Sr2GaTaO6 [P4/mcc] | DFT (LDA) (remark: doubtful: it includes the strain energy of another functional's geometry) | energy relative to the ordered I4/m structure 28.75 meV atom⁻¹
Sr2ZrTiO6 [P4/mcc] | RPBE+U (remark: doubtful: it includes the strain energy of another functional's geometry) | energy relative to the ordered I4/m structure 9.998 meV atom⁻¹
Sr$_2$TiSnO$_6$ [P4/mcc] | rSCAN (remark: doubtful: it includes the strain energy of another functional's geometry) | energy relative to the ordered I4/m structure 6.382 meV atom⁻¹
Sr$_2$ZrHfO$_6$ [P4/mcc] | DFT (LDA) (remark: doubtful: it includes the strain energy of another functional's geometry) | energy relative to the ordered I4/m structure 0.414 meV atom⁻¹
La$_2$ScAlO$_6$ [P4/mbm] | LAK (remark: doubtful: it includes the strain energy of another functional's geometry) | energy relative to the ordered I4/m structure 17.80 meV atom⁻¹
Sr$_2$NiWO$_6$ [P4/mbm] | SCAN (remark: doubtful: it includes the strain energy of another functional's geometry) | energy relative to the ordered I4/m structure 123.1 meV atom⁻¹
Sr$_2$NbRuO$_6$ [P4/mbm] | RPBE (remark: doubtful: it includes the strain energy of another functional's geometry) | energy relative to the ordered I4/m structure 25.13 meV atom⁻¹
Sr$_2$HfTiO$_6$ [P4/mbm] | DFT-PBEsol | energy relative to the ordered I4/m structure 0.183 meV atom⁻¹
Sr$_2$HfSnO$_6$ [P4/mbm] | MS2 (remark: doubtful: it includes the strain energy of another functional's geometry) | energy relative to the ordered I4/m structure 6.653 meV atom⁻¹
Sr$_2$MgWO$_6$ [P4/mcc] | revPBE (remark: doubtful: it includes the strain energy of another functional's geometry) | energy relative to the ordered I4/m structure 95.76 meV atom⁻¹
Sr2RuSnO6 [P4/mbm] | TPSS (remark: doubtful: it includes the strain energy of another functional's geometry) | energy relative to the ordered I4/m structure -31.80 meV atom⁻¹